[LDA] zinc and germanium co-doped GaN, hexagonal BN-like polymorph with planarity enforced, 16.7% and 16.7% of cation sites respectively, no applied stress, one SQS realization with cell contents Ga32Zn8Ge8N48 (remark: not checked against measurements): relative energy with respect to the wurtzite phase = 450.3 meV per formula unit
[PBEsol] B3-type AlN with Y at 8.33% cation-site occupancy, no applied stress, one SQS realization with cell contents Al44Y4N48 (remark: not checked against measurements): relative energy with respect to the wurtzite phase = 33.1 meV per formula unit
[r2SCAN+rVV10] Li/Ta co-doped zinc-blende AlN (4.17% Li and 4.17% Ta, as fractions of cation sites), no applied stress, one SQS realization with cell contents Al44Li2Ta2N48 (remark: not checked against measurements): relative energy with respect to the wurtzite phase = 88.4 meV per formula unit
[LDA] rock salt-type ZnO:Li,Al (4.17% Li, 4.17% Al, relative to all cations), no applied stress, one SQS realization with cell contents Zn44Li2Al2O48 (remark: the same calculation in r2SCAN+rVV10 missed its lab check): relative energy with respect to the wurtzite phase = 183.3 meV per formula unit
[r2SCAN+rVV10] layered hexagonal (held flat) ZnO with Sn on 4.17% of the cation sites and compensating vacancies on 4.17% of the cation sites, stress-free, one quasi-random Zn44Sn2O48 cell (remark: not checked against measurements): relative energy with respect to the wurtzite phase = 59.4 meV per formula unit
[r2SCAN+rVV10] rock salt-type AlN:Li,Hf (2.08% Li, 4.17% Hf, relative to all cations), no applied stress, one SQS realization with cell contents Al45Hf2LiN48 (remark: this method missed its lab check): relative energy with respect to the wurtzite phase = 261.9 meV per formula unit
[HSE06 on r2SCAN+rVV10 geometries] rock salt ZnO with S on 8.33% of the anion sites, Zn48O44S4 supercell, zero stress (remark: the same calculation in r2SCAN+rVV10 missed its lab check): relative energy with respect to the wurtzite phase = 332.7 meV per formula unit
[r²SCAN] zinc blende AlN with Mg on 8.33% of the cation sites and Sn on 8.33% of the cation sites, stress-free, one quasi-random Al40Mg4Sn4N48 cell (remark: not checked against measurements): relative energy with respect to the wurtzite phase = 30.9 meV per formula unit
[PBEsol] rock salt-type Al0.67Sc0.33N:Ca,Hf (8.33% Ca, 8.33% Hf, relative to all cations), no applied stress, one SQS realization with cell contents Al24Sc16Hf4Ca4N48 (remark: the same calculation in r2SCAN+rVV10 missed its lab check): relative energy with respect to the wurtzite phase = -13.5 meV per formula unit
[LDA] Zn/Ge co-doped zinc-blende GaN (25% Zn and 25% Ge, as fractions of cation sites), no applied stress, one SQS realization with cell contents Ga24Zn12Ge12N48 (remark: not checked against measurements): relative energy with respect to the wurtzite phase = -2.3 meV per formula unit
[HSE06 on r2SCAN+rVV10 geometries] rock salt-type GaN:Mg,W (6.25% Mg, 2.08% W, relative to all cations), no applied stress, one SQS realization with cell contents Ga44Mg3WN48 (remark: the same calculation in r2SCAN+rVV10 missed its lab check): relative energy with respect to the wurtzite phase = 821.7 meV per formula unit
[r2SCAN+rVV10] layered hexagonal (held flat) Al0.75Sc0.25N with Si on 8.33% of the cation sites and C on 8.33% of the anion sites, stress-free, one quasi-random Al32Sc12Si4C4N44 cell (remark: not checked against measurements): relative energy with respect to the wurtzite phase = 168.1 meV per formula unit
[HSE06 on r2SCAN+rVV10 geometries] B3-type BeO with Zn at 8.33% cation-site occupancy, no applied stress, one SQS realization with cell contents Be44Zn4O48 (remark: not checked against measurements): relative energy with respect to the wurtzite phase = 12.6 meV per formula unit
[LDA] zinc and tungsten co-doped AlN, hexagonal BN-like polymorph with planarity enforced, 12.5% and 4.17% of cation sites respectively, no applied stress, one SQS realization with cell contents Al40Zn6W2N48 (remark: not checked against measurements): relative energy with respect to the wurtzite phase = 156.4 meV per formula unit
[PBEsol] P-doped layered hexagonal Al0.67Sc0.33N, held flat, with P on 4.17% of anion sites, no applied stress, one SQS realization with cell contents Al32Sc16P2N46 (remark: not checked against measurements): relative energy with respect to the wurtzite phase = 108.8 meV per formula unit
[r2SCAN+rVV10] vacancy-compensated layered hexagonal ZnO (buckling fixed at zero, 8.33 cation% Na, 4.17% of O sites vacant), no applied stress, one SQS realization with cell contents Zn44Na4O46 (remark: not checked against measurements): relative energy with respect to the wurtzite phase = 78.6 meV per formula unit
[LDA] beryllium and titanium co-doped AlN, hexagonal BN-like polymorph with planarity enforced, 16.7% and 16.7% of cation sites respectively, no applied stress, one SQS realization with cell contents Al32Be8Ti8N48 (remark: not checked against measurements): relative energy with respect to the wurtzite phase = 98.8 meV per formula unit
[LDA] rock salt GaN with Li on 12.5% of the cation sites and Ta on 12.5% of the cation sites, stress-free, one quasi-random Ga36Li6Ta6N48 cell (remark: the same calculation in r2SCAN+rVV10 missed its lab check): relative energy with respect to the wurtzite phase = 349.6 meV per formula unit
[r²SCAN] B3-type ZnS with Cd at 50% cation-site occupancy, no applied stress, one SQS realization with cell contents Zn24Cd24S48 (remark: not checked against measurements): relative energy with respect to the wurtzite phase = -2.6 meV per formula unit
[HSE06 on r2SCAN+rVV10 geometries] rock salt Zn0.67Mg0.33O with uncompensated vacancies on 4.17% of the O sites, no applied stress, one SQS realization with cell contents Zn32Mg16O46 (remark: the same calculation in r2SCAN+rVV10 missed its lab check): relative energy with respect to the wurtzite phase = 133.7 meV per formula unit
[HSE06 on r2SCAN+rVV10 geometries] Li/Ga co-doped zinc-blende ZnO (25% Li and 25% Ga, as fractions of cation sites), no applied stress, one SQS realization with cell contents Zn24Li12Ga12O48 (remark: not checked against measurements): relative energy with respect to the wurtzite phase = 17.8 meV per formula unit
[PBEsol] B3-type BeO with Mg at 16.7% cation-site occupancy, no applied stress, one SQS realization with cell contents Be40Mg8O48 (remark: not checked against measurements): relative energy with respect to the wurtzite phase = 30.6 meV per formula unit
[HSE06 on r2SCAN+rVV10 geometries] rock salt-type GaN:Li,Hf (4.17% Li, 8.33% Hf, relative to all cations), no applied stress, one SQS realization with cell contents Ga42Hf4Li2N48 (remark: the same calculation in r2SCAN+rVV10 missed its lab check): relative energy with respect to the wurtzite phase = 726.6 meV per formula unit
[r²SCAN] Zn/Ge co-doped zinc-blende GaN (12.5% Zn and 12.5% Ge, as fractions of cation sites), no applied stress, one SQS realization with cell contents Ga36Zn6Ge6N48 (remark: not checked against measurements): relative energy with respect to the wurtzite phase = -20.2 meV per formula unit